Computed values

[PET-OMat-S (machine-learned potential)] tetragonal Cu₃Ge (I4/mmm): formation energy = 0.0 eV atom⁻¹
[r2SCAN] monoclinic Ba₂AgAuSb₂ (Pc): formation energy = -1.0 eV atom⁻¹
[RPA@PBEsol] CrRh (P4/mmm) (remark: doubtful: it includes the strain energy of another functional's geometry): formation energy = -0.1 eV atom⁻¹
[r2SCAN] tetragonal Cs₂TiBr₄Cl₂ (I4/mmm): formation energy = -2.0 eV atom⁻¹